second transition state of F⁻ attack on the HfO<sub>2</sub> model cluster Hf(OH)F<sub>2</sub>-OHf(OH)<sub>3</sub> in aqueous solution (Hf–O cleavage pathway), 3 further explicit waters, etchant at 1 mol/L, a path on which the metal first binds the new group; at this point: Hf-O breaks
functional: ωB97M-V/SMD//B3LYP-D4
Wiberg bond index of the Hf–O bond to the leaving group: 0.05
IAO partial charge of the central Hf: 1.88 e
IAO-derived partial atomic charge on the O being displaced: -0.90 e